With HSE06, we obtain for InGa2N3 in Cmc21 (remark: with a line 92% as strong at 485 cm⁻¹) a position of the strongest IR peak (HSE06) of 524 1/cm. With HSE06, we obtain for orthorhombic yttrium cobaltite (remark: with a line 97% as strong at 582 cm⁻¹) a position of the strongest IR peak (HSE06) of 440 1/cm. With HSE06+D3, we obtain for copper(II) triflate in P-1 (remark: with a line 89% as strong at 1301 cm⁻¹) a position of the strongest IR peak (HSE06) of 1227 1/cm. With HSE06, we obtain for Bi2NiO6 in P42/mnm (remark: with a line 99% as strong at 569 cm⁻¹) a position of the strongest IR peak (HSE06) of 419 1/cm. Calculations on orthorhombic nickel arsenate with HSE06 (remark: with a line 89% as strong at 686 cm⁻¹) yield a position of the strongest IR peak (HSE06) of 805 1/cm. Calculations on Ag4CuBr5 in R3m with HSE06 (remark: with a line 94% as strong at 114 cm⁻¹) yield a position of the strongest IR peak (HSE06) of 103 1/cm. Calculations on Ag2Al2Te3Se in C2 with HSE06 (remark: with a line 89% as strong at 288 cm⁻¹) yield a position of the strongest IR peak (HSE06) of 325 1/cm. Calculations on GaAlN2 in P3m1 with HSE06 (remark: with a line 90% as strong at 607 cm⁻¹) yield a position of the strongest IR peak (HSE06) of 646 1/cm.